First-principles data

[r2SCAN+rVV10] Ge(OEt)4 adsorbed on α-cristobalite SiO2(101) with 4.9 single silanols per nm², coverage 0.61 × 10¹⁴ cm⁻², molecular state: shortest O-H···O hydrogen bond length, from surface H to acceptor O = 1.73 Å, largest Δr(C–O) upon adsorption = 0.021 Å, largest Δr(Ge–O) upon adsorption = 0.010 Å
[r2SCAN+rVV10] Cl adatom on β-Si3N4(10-10) bearing 4.5 NH2 and 4.5 NH groups per nm², areal density of adsorbates: 0.76 nm⁻²: length of the shortest N-H···Cl H-bond, measured from the surface H atom to the acceptor = 2.13 Å